Simulation summary

| formula | space group | case | theory | remark | result | measured |
|---|---|---|---|---|---|---|
| In$_6$As$_5$Sb | P3m1 | Ge$_{\mathrm{As}}$ center (site 1 of 5), site fraction 1/15 | r2SCAN | - | lattice constant a 4.349 Å; lattice constant c 21.63 Å; mean distance from the doped site to its 4 nearest neighbours 2.613 Å; change in volume per atom -0.282 % | - |
| B2 cobalt aluminide | Pm$\bar{3}$m | (110)-oriented surface, film thickness 10.0 Å | r2SCAN | - | density of states within about 0.2 eV of the Fermi level 0.541 states/eV per atom | - |
| SnO2 | P-3m1 | - | LDA | - | computed band gap 1.6 eV | SnO2 (rutile, P42/mnm): band gap 3.5 eV |
| MgCdHgZnTe$_4$ | C2 | - | PBEsol+D3(BJ) | - | volume 31 Å³/atom | - |
| TiMoN | C2/c | S$_{\mathrm{N}}$ center, site fraction 1/10 | PBE | doubtful: it includes the strain energy of another functional's geometry | substitution energy 2.1 eV | - |
| InGa$_3$Se$_2$S$_2$ | Pm | - | SevenNet-0+D3(BJ) (machine-learned potential) | - | lowest optical phonon at the zone centre (negative if imaginary) 35.70 cm⁻¹ | - |
| In$_2$GaSe$_3$ | Cm | 2D form, 1-layer | PBE+D3(BJ) | - | energy of formation -0.4 eV/atom | - |
| InAlSb2 | P3m1 | (11-20) surface, 4.5 Å film | rSCAN | - | ionization energy 5.5 eV | - |